Simulation summary

DFT-r2SCAN predicts that As8 Cu5 Y4 [Amm2] has a shortest Cu–As bond length of 2.34 Å and a shortest Y–As bond length of 2.96 Å.
DFT-r2SCAN predicts that ordered Ba0.5Sr0.5CuSeF [P4mm] has an average Bader charge of Ba of 1.55 e, an average Bader charge of Sr of 1.63 e, an average Bader charge of Cu of 0.34 e, an average Bader charge of Se of -1.07 e and an average Bader charge of F of -0.86 e.
DFT-HSE06 predicts that Ba1 Cr4 La4 O15 Ti1 [C2/c] has a computed band gap of 3.42 eV.
DFT-r2SCAN gives La2Si2O7 [C2/m] (remark: elastically unstable) an elastic constant C44 of 43.3 GPa, an elastic constant C55 of 64.9 GPa, an elastic constant C66 of 16.5 GPa, an elastic constant C15 of -16.7 GPa, an elastic constant C25 of 38.9 GPa and an elastic constant C35 of 10.6 GPa.